First-principles data

- m-hafnium oxide, H_i-V_Hf associate, M_tot = 1 μ_B at q = 0, M_tot = 0 μ_B at q = -1: DFT-r2SCAN (remark: the host also self-traps holes; such energies were too low in their lab check) E_abs for hole photoemission to the valence band from q = 0 (vertical) 2.37 eV